{"compound": "φ-AgIn2(101) slab", "space_group": "No. 140", "system": "slab thickness = 8.9 Å", "method": "PBEsol", "remark": "doubtful", "mean density of states in a window of roughly ±0.2 eV centred on E_F [states/eV per atom]": 0.389}
{"compound": "As1 In2 N1(11-20) slab", "space_group": "No. 160", "system": "slab thickness = 5.8 Å", "method": "WC", "computed VBM–CBM gap [eV]": 0.3}
{"compound": "Si4O7N", "space_group": "P1", "system": "middle pair", "method": "PBE+D3", "total spin magnetic moment of the cell [μB]": 2, "maximum local spin moment [μB]": 0.551}
{"compound": "ordered IrAl0.75Ga0.25", "space_group": "No. 229", "method": "PBEsol", "Hill-averaged shear modulus G_H [GPa]": 99.02, "VRH-averaged elastic modulus E [GPa]": 262.4, "highest phonon frequency at q = 0 for the cell used in the calculation [1/cm]": 338.3, "excess enthalpy over a mechanical mixture of Pm-3m IrGa and Pm-3m IrAl [meV/atom]": 7.383, "Voigt-Reuss-Hill Poisson ratio ν_VRH": 0.325, "polycrystalline P-wave velocity [km/s]": 5.193}
{"compound": "wurtzite ZnS(10-10) slab", "space_group": "No. 186", "system": "slab thickness = 13.3 Å", "method": "PBE", "mean nearest-neighbour distance [Å]": 2.311, "slab thickness between the outermost nuclei [Å]": 11.42, "minimum distance between any two atoms [Å]": 2.224}
{"compound": "Nb1 Se3 Te1 W1", "space_group": "No. 156", "method": "rVV10", "C44 [GPa]": 10.01}
{"compound": "In2AlGa2As5", "space_group": "P1", "method": "PBE", "hole effective mass m_h* harmonically averaged over directions [m_e]": 0.081}
{"compound": "MgSnAs2", "space_group": "R3m", "system": "(11-20) surface, 8.7 Å film", "method": "PBE", "E_vac − E_CBM [eV]": 4.5}
{"compound": "Hf1 Se4 V1", "space_group": "No. 10", "system": "freestanding sheet, number of layers: 2", "method": "PBE+D3(BJ)", "cleavage energy [J m⁻²]": 0.5}
{"compound": "SnGeO4", "space_group": "P21/c", "system": "(010) surface, 4.9 Å film", "method": "PBEsol", "E_vac − E_CBM [eV]": 6.2}
{"compound": "ordered In0.5Ga0.5Sb0.75P0.25", "space_group": "No. 42", "method": "PET-MAD-S 1.6 (machine-learned potential)", "B_0 [GPa]": 50}
{"compound": "Si7C3Ge4", "space_group": "R3m", "system": "neutral Si vacancy (site 4 of 7), 42-atom cell, from the pure elements", "method": "LDA", "remark": "doubtful: it includes the strain energy of another functional's geometry", "E_f [eV]": 1.2}
{"compound": "Co2 Si2 Zr1(100) slab", "space_group": "No. 139", "system": "slab thickness = 7.4 Å", "method": "PBEsol", "electron work function [eV]": 4.6}
{"compound": "ZrTiSi2", "space_group": "Pmc21", "system": "(010) surface, 15.4 Å film", "method": "LDA", "computed VBM–CBM gap [eV]": 0.0}
{"compound": "HfZrCN", "space_group": "R3m", "system": "neutral H interstitial, 28-atom cell", "method": "PBEsol", "mean density of states in a window of roughly ±0.4 eV centred on E_F [states/eV per atom]": 0.231}
{"compound": "wurtzite InP(11-20) slab", "space_group": "No. 186", "system": "slab thickness = 8.4 Å", "measured": "InP (phase not stated): ionisation energy = 5.69 eV (photothreshold)", "method": "PBEsol+D3(BJ)", "IP [eV]": 5.4}
{"compound": "C3 Si2 Ti1", "space_group": "No. 186", "system": "N_C (next to 1 Si and 3 Ti), doped with 5.56% nitrogen", "method": "PBE", "remark": "doubtful: the moment doesn't fit the electron count, so bands are partly filled on this k-mesh", "total spin magnetic moment of the cell [μB]": 0.758, "maximum local spin moment [μB]": 0.149}
{"compound": "Al1 As2 Ga2 P1", "space_group": "No. 119", "method": "PET-OMAD-S (machine-learned potential)", "volume [A^3/atom]": 22}
{"compound": "CdI2-type HfSe2", "system": "freestanding sheet, layer number N = 1", "method": "PET-OMat-S+D3(BJ) (machine-learned potential)", "cleavage energy [J m⁻²]": 0.4}
{"compound": "ordered W0.5Mo0.5Se2", "space_group": "No. 51", "method": "PBE+D3(BJ)", "formation energy [eV atom⁻¹]": -0.6}
{"compound": "alpha-quartz SiO2", "space_group": "P3121", "system": "(0001) surface, 12.9 Å film", "measured": "SiO2 (amorphous): electron affinity = 0.9 eV (298 K)", "method": "optB88-vdW", "E_vac − E_CBM [eV]": 4.9}
{"compound": "Sn4Ge2HfSiO16", "space_group": "Fmmm", "system": "neutral Sn vacancy (site 2 of 2), 24-atom cell", "method": "r²SCAN", "total spin magnetic moment of the cell [μB]": 4, "maximum local spin moment [μB]": 0.447}
{"compound": "As1 Ge1 Hg1 N1(11-20) slab", "space_group": "No. 156", "system": "slab thickness = 3.9 Å", "method": "PBE", "computed minimum direct band gap [eV]": 1.667}
{"compound": "Al6 Co1", "space_group": "No. 71", "method": "PET-OMat-S (machine-learned potential)", "remark": "without LO-TO splitting", "highest phonon wavenumber at q = 0 (without LO–TO splitting) [1/cm]": 400}